With LDA+U, we obtain for the (010) facet of monoclinic FeNb2O6 (C2/m) (5.6 Å film) a net spin moment of 0.4 μB per atom.